formula; case; functional; remark; result
bare buckled-dimer Si(100)-p(2×2) surface; "band of the Mo-Cl stretch of Cl bonded to Mo (mixed with the motion of the slab's own bonds; one mode per cell) at the reacting site after the step MoO2Cl2 → MoO2Cl* + Cl*, 1.2 nm² cell"; rev-vdW-DF2; the product may have lower forms; mean length of the stretching bonds 2.295 Å
α-cristobalite SiO2(101) with 4.9 single silanols per nm²; band of the O-H stretch of OH bonded to Si (one mode per cell) at the reacting site after the step O-HfCl3* + H2O → O-HfCl2(OH)* + HCl (earlier: HfCl4 binds at O-H and loses Cl as HCl), 1.6 nm² cell; r2SCAN+rVV10; the product may have lower forms; "mean length of the stretching bonds 0.963 Å; Cartesian force constant between the bond's two atoms (along the bond) 49.4 eV/Å²"
Ge(100)-(2×1) with 0.5 ML OH and 0.5 ML H (one of each on every dimer, OH all on one side of the row); "band of the Si-O stretch of O bonded to Ge and Si (mixed with the Ge-O stretch of O bonded to Ge and Si; one mode per cell) at the reacting site after the step O-H* + SiMe3(NMe2) → O-SiMe3* + HNMe2, 1.3 nm² cell"; DFT (PBEsol); the product may have lower forms; mean length of the stretching bonds 1.681 Å
hydroxylated (-111) face of monoclinic-phase HfO2 with singly coordinated OH at 2.3 nm⁻² and bridging OH at 2.3 nm⁻²; "band of the symmetric C-H stretch of CH3 bonded to Si (the lower in wavenumber of 2 such; one mode per cell) at the reacting site after the step O-H* + SiMe2(NMe2)2 → O-SiMe2(NMe2)* + HNMe2, 1.3 nm² cell"; rev-vdW-DF2; the product may have lower forms; mean length of the stretching bonds 1.107 Å
β-Si3N4(0001) covered with NH2 (6.0 nm⁻²) and NH (6.0 nm⁻²); "band of the Si-N stretch of NH2 bonded to Si (mixed with the motion of the slab's own bonds; one mode per cell) at the reacting site before the step Mo(CO)6 → Mo(CO)5* + CO, 1.5 nm² cell"; r2SCAN+rVV10; -; "mean length of the stretching bonds 1.728 Å; Cartesian force constant between the bond's two atoms (along the bond) 20.2 eV/Å²; share of the named motion in the band 63 %"
bare Ru(0001); band of the symmetric Ru-O stretch of O bonded to three Ru (2 modes per cell) at the reacting site after the step O2 → O* + O* (O2 dissociates at its O-O bond), 1.0 nm² cell; DFT (PBEsol); the product may have lower forms; mean length of the stretching bonds 1.985 Å
H/4H-SiC(0001) (1 ML, Si on-top sites); band of the Si-H stretch of SiH bonded to three C (4 modes per cell) at the reacting site after the step Si-H* + MoO2Cl2 → Si-MoO2Cl* + HCl, 1.0 nm² cell; DFT (PBEsol); the product may have lower forms; mean length of the stretching bonds 1.500 Å
hydroxylated α-Al2O3(0001) surface with 15.3 bridging OH groups per nm²; "band of the Al-O stretch of OH bonded to two Al and Hf (mixed with the motion of the slab's own bonds; skeletal bend at Al bonded to six O; one mode per cell) at the reacting site before the step O-HfCl3* + H2O → O-HfCl2(OH)* + HCl (earlier: HfCl4 binds at O-H and loses Cl as HCl), 1.4 nm² cell"; DFT (PBEsol); -; mean length of the stretching bonds 1.867 Å
diamond(111) with 1 ML of H (one on each surface C atom); band of the antisymmetric Hf-Cl stretch of Cl bonded to Hf (2 modes per cell) at the reacting site after the step C-H* + HfCl4 → C-HfCl3* + HCl, 0.9 nm² cell; DFT (PBEsol); the product may have lower forms; mean length of the stretching bonds 2.316 Å
bare AlN(10-10); "band of the Mo-O stretch of O bonded to Al and Mo (mixed with the Al-O stretch of O bonded to Al and Mo; one mode per cell) at the reacting site after the step MoO2Cl2 → MoO2Cl* + Cl*, 0.9 nm² cell"; r2SCAN+rVV10; the product may have lower forms; "mean length of the stretching bonds 1.830 Å; Cartesian force constant between the bond's two atoms (along the bond) 24.7 eV/Å²; share of the named motion in the band 50 %"